Calculated properties

When V3WO10 (Pm) is calculated with r2SCAN (remark: the magnetic order is undecided), the net magnetic moment is 0.00 μB per atom.
When orthorhombic Hf₁₂CsSb₄Te₄ (Cmmm, No. 65) is calculated with r2SCAN+rVV10, the shear modulus is 31 GPa and the Young's modulus is 77 GPa.